{"formula": "PtCoSe₄", "sg": "P2/m", "case": "free-standing 2D crystal, 3 layers thick", "xc": "rVV10", "cleaving energy [J/m²]": 0.8}